Crystal & Space group & System & Theory & Remark & Surface energy [J/m²] \\
\hline
(001) Sc$_{8}$Ta surface & #139 & d$_{slab}$ = 4.5 Å & PBEsol & - & 1.22 \\
Cr2CoB2 & P4/mbm & (101) surface, 9.1 Å film & PBEsol & doubtful & 3.99 \\
TaW2Mo4 & Cm & (010) surface, 7.9 Å film & EAM (force field) & - & 2.65 \\
(110) RbAlS$_{2}$ surface & #40 & d$_{slab}$ = 13.1 Å & PBEsol & - & 0.58 \\
(010) Co$_{2}$SnGe surface & #14 & d$_{slab}$ = 9.4 Å & MS-B86bl & doubtful: it includes the strain energy of another functional's geometry & 1.59 \\
(001) In$_{2}$Se surface & #63 & d$_{slab}$ = 6.0 Å & SOGGA & doubtful: it includes the strain energy of another functional's geometry & 0.31 \\
(10$\bar{1}$0) YAgAl surface & #189 & d$_{slab}$ = 18.6 Å & HSE06 & doubtful: it includes the strain energy of another functional's geometry & 1.33 \\
AuCuIn & I4/mmm & (001) surface, 6.8 Å film & r²SCAN & - & 0.78 \\
(10$\bar{1}$0) Y$_{3}$Sb$_{2}$S surface & #164 & d$_{slab}$ = 10.8 Å & HSE03 & doubtful: it includes the strain energy of another functional's geometry & 1.39 \\
(11$\bar{2}$0) Ni$_{3}$GeSi surface & #187 & d$_{slab}$ = 9.5 Å & mBEEF & doubtful: it includes the strain energy of another functional's geometry & 1.68 \\
AgAlO2 & I-42d & (110) surface, 5.2 Å film & r2SCAN+D3(BJ) & doubtful: it includes the strain energy of another functional's geometry & 1.69 \\
(110) Ag$_{9}$Cu surface & #123 & d$_{slab}$ = 8.1 Å & MACE-MPA-0 (machine-learned potential) & - & 0.83 \\